First-principles data

| Compound | System | Theory | Remark | Result |
|---|---|---|---|---|
| amorphous SiO<sub>2</sub> bearing 2.1 trimethylsiloxy groups and 2.1 OH groups per nm² | etch step (*O)3Si(OH) + HCl(g) → (*O)3SiCl + H2O(g) (HCl replacing OH), at the Si atom initially coordinated to four O atoms at 1.60, 1.61, 1.62 and 1.65 Å, breaking the 1.62 Å bond, 1.45 nm² supercell | RPBE//r2SCAN+rVV10 | not checked against measurements; one patch of a glass that a learned potential made; one site of one small amorphous model | energy change on adsorption of the intact reactant (negative if bound) 0.19 eV; energy of the separated products relative to the separated reactants 0.52 eV; energy of the adsorbed products relative to the separated reactants 1.46 eV; E<sub>des</sub> of the gaseous product -0.94 eV |
| hydrogen-passivated Ge(100)-2×1 surface with one hydrogen atom on each dimer atom | etch step (*Ge)2(*GeH)Ge• + COF2(g) → (*Ge)2(*GeH)GeF + COF(g) (the dangling bond taking F from COF2), periodic slab with a lateral area of 1.28 nm² | HSE06-D3(BJ)//r2SCAN+rVV10 | not checked against measurements | energy change on adsorption of the intact reactant (negative if bound) -0.23 eV; energy of the separated products relative to the separated reactants 0.57 eV; energy of the adsorbed products relative to the separated reactants 0.30 eV; E<sub>des</sub> of the gaseous product 0.27 eV |
| MgO(111) hydroxylated to 13.1 bridging OH per nm² | reaction O-Mg(C5H5)* + O3 → O-Mg(C5H5O3)* (oxidant's insertion; following O-H* + MgCp2 → O-Mg(C5H5)* + CpH; the grafted Mg is bonded to one O and two OH of the surface), 0.91 nm² slab cell | r2SCAN+rVV10 | not checked against measurements; an electron probably moves on adsorption; its electronic state is in doubt; the surface has already gained unpaired spins | energy of adsorption before reaction, with negative values for bound states -0.72 eV |
| β-ZrF4(100) | ligand transfer F* + In(CH3)3 → CH3* + InF(CH3)2, which hands CH3 to a top Zr atom (originally bonded to 6 F), 1.54 nm² cell | RPBE//r2SCAN+rVV10 | not checked against measurements | energy of adsorption before the reaction step (negative if bound) 0.13 eV; net reaction energy including product desorption, relative to the separated reactants 1.17 eV; reaction energy before product desorption, relative to the separated reactants 0.63 eV; energy change on desorption of the gaseous product 0.54 eV |
| five-coordinate site of ScF<sub>3</sub>(100) | ligand transfer F* + Al(C2H5)3 → C2H5* + AlF(C2H5)2, which hands C2H5 to a top Sc atom (originally bonded to 5 F), lateral cell area of 1.62 nm² | r2SCAN+rVV10 | not checked against measurements | energy of adsorption before the reaction step (negative if bound) -2.19 eV; reaction energy before product desorption, relative to the separated reactants -1.12 eV; energy of the separated products relative to the separated reactants, in the most stable surface configuration found 0.70 eV |
| otherwise clean GaN(11-20) | reaction NH3(g) + C2H5* → NH2* + C2H6(g) (exchange with a surface group; the molecule's H atom bonds to the surface group's C atom, and the rest of the molecule stays on the surface) at a surface Ga atom, a neighbouring N bears H, 1.14 nm² cell | rev-vdW-DF2//r2SCAN+rVV10 | not checked against measurements | energy of adsorption before reaction, with negative values for bound states -1.75 eV; overall reaction energy, from separated reactants to separated products 0.22 eV; reaction energy at the most stable site found, from separated reactants to separated products -0.55 eV; reaction energy ΔE, separated reactants → adsorbed products (before desorption) -0.08 eV |
| amorphous InGaZnO<sub>4</sub> with a surface OH density of 6.9 nm⁻² | reaction O-H* + Sn(iPr)(NMe2)3 → O-Sn(iPr)(NMe2)2* + HNMe2 (first ligand exchange), periodic cell with a 1.16 nm² cross section | r2SCAN+rVV10 | not checked against measurements; one patch of a glass that a learned potential made | energy change on reactant adsorption (adsorbed minus separated) -1.71 eV; energy of the separated products relative to the separated reactants -1.79 eV; reaction energy from separated reactants to separated products at the most favorable site found -2.27 eV; ΔE (separated reactants → adsorbed products, before desorption) -2.36 eV; energy required to desorb the gaseous product 0.57 eV |
| bare m-ZrO<sub>2</sub>(-111) surface | etch step *ZrBr + HBr(g) → *ZrBr-Br + H (on 1 O), where Br is shared with Zr (HBr splitting its H-Br bond; once the site has reacted with 1 HBr), lateral cell area of 1.33 nm² | HSE06-D3(BJ)//r2SCAN+rVV10 | not checked against measurements | energy of adsorption before the reaction step (negative if bound) -0.78 eV |
| clean β-Ga<sub>2</sub>O<sub>3</sub>(010) surface | etch step *Ga + *OH + HCl(g) → *Ga-Cl + H2O(g) (HCl turning OH into H2O; once the site has reacted with 1 HCl), periodic slab with a lateral area of 1.37 nm² | HSE06-D3(BJ)//r2SCAN+rVV10 | not checked against measurements; the surface is metastable, as it has a lower form | energy change on adsorption of the intact reactant (negative if bound) -0.29 eV; energy of the separated products relative to the separated reactants -0.08 eV; energy of the adsorbed products relative to the separated reactants -1.39 eV |
| Ta-terminated θ-TaN(0001) surface, free of adsorbates | etch step HF(g) → F (on 3 Ta) + H (on 3 Ta) (HF breaking its H-F bond), lateral cell area of 0.89 nm² | rev-vdW-DF2//r2SCAN+rVV10 | not checked against measurements; its electronic state is in doubt; the surface is metastable, as it has a lower form | energy of adsorption before the reaction step (negative if bound) -0.36 eV; energy change from the separated reactants to the product -3.26 eV |
| aminated monoclinic HfO2(001), with 3.8 bridging NH2 and 3.8 bridging OH per nm² | reaction N-H* + ZnEt2 → N-ZnEt* + C2H6 (first ligand exchange), periodic cell with a 1.06 nm² cross section | RPBE//r2SCAN+rVV10 | not checked against measurements | energy change on reactant adsorption (adsorbed minus separated) 0.59 eV; energy of the separated products relative to the separated reactants -0.39 eV; reaction energy from separated reactants to separated products at the most favorable site found -0.25 eV; ΔE (separated reactants → adsorbed products, before desorption) -0.04 eV; energy required to desorb the gaseous product -0.35 eV |
| bare TiN(100) | reaction SiH2Cl2 → SiH2Cl* + Cl* (dissociative adsorption), 1.16 nm² cell | RPBE//r2SCAN+rVV10 | not checked against measurements; its electronic state is in doubt | energy of adsorption before reaction, with negative values for bound states -0.26 eV; energy change on going from the separated reactants to the product -0.31 eV; product energy referenced to the separated reactants, at the energetically preferred site found -0.71 eV |